First-principles data

formula	space group	method	lightness in the CIE L*a*b* color space	redness (a*)	CIELAB b*	colour coordinate C* (CIELAB)
Ru5GeSi4	P4/mmm	r²SCAN	70	1	-3	4